Calculated properties

near-interface H interstitial in the o-HfO2(100)/a-SiO2 stack, 1.5 Å from interface 2 in a-SiO2, bonded to 1 O for q = +1 and to 1 Hf + 1 Si for q = -1 by HISS (remark: one site in one model; a metastable level in HSE06; the H stays a proton, with its electrons on the stack's own atoms; its depth differs with its charge; the same calculation in HSE06 missed its lab check) => trap energy above the o-HfO2 valence band maximum, 0/-1 transition 3.32 eV